Simulation summary

Formula & System & Method & Remark & Result \\
\hline
5-layer MoS2 with AbA BaB AbA BaB AbA stacking & sites lettered from the bottom, anions in capitals & optB86b-vdW & not checked against measurements & lattice constant a (taken from the isolated layer and kept fixed) 3.161 angstrom; interlayer binding energy per van der Waals gap 25.34 meV Å⁻²; potential step (top vacuum minus bottom vacuum) 0.0 mV; OOP 2D polarization (positive when pointing up) 0.000 pC/m \\
a 5-layer stack of WSe2 in AbA BcB CaC AcA CaC stacking & sites lettered from the bottom, anions in capitals & DFT (LDA) & not checked against measurements & lattice constant a (taken from the isolated layer and kept fixed) 3.252 angstrom; potential step (top vacuum minus bottom vacuum) -131.8 mV; OOP 2D polarization (positive when pointing up) -1.167 pC/m \\
a 4-layer stack of WS2 in AbA BcB CaC BcB stacking & sites lettered from the bottom, anions in capitals & DFT (LDA) & not checked against measurements & lattice constant a (taken from the isolated layer and kept fixed) 3.131 angstrom; potential step (top vacuum minus bottom vacuum) -78.9 mV; OOP 2D polarization (positive when pointing up) -0.699 pC/m \\
5-layer stack of BN in Ab Bc Ca Ab Ca stacking & sites lettered from the bottom, anions in capitals & r2SCAN+rVV10 & - & lattice constant a (taken from the isolated layer and kept fixed) 2.498 angstrom; potential step (top vacuum minus bottom vacuum) 248.5 mV; OOP 2D polarization (positive when pointing up) 2.200 pC/m \\